pristine Au(111), ordered monolayer of the thiol C18H38S (R-SH → RS* + ½ H2, R = octadecyl), grafting density 4.58 molecules/nm², 1 per simulation cell | rev-vdW-DF2 (remark: this kind of calculation missed its lab check; without the metal adatoms that real thiolates bind; such tilts were far too large; without the herringbone reconstruction) | angle between the chain axis and the surface normal 38 degrees